Mo4 Ta2 W3 in P$\bar{3}$m1
functional: HSE06
atomic volume: 16.0 Å3/atom

Cs3CrO8 in I-42m
functional: vdW-DF2
maximum atom-resolved spin moment: 1.113 μB

Bi1 Nd1 O2 Te1 in P2$_{1}$/m
functional: HSE06
net magnetic moment μ: 0.60 μB/atom

Cd1 S4 Te2 Zn5 in R3
functional: r2SCAN-L
atomic volume: 23.4 Å3/atom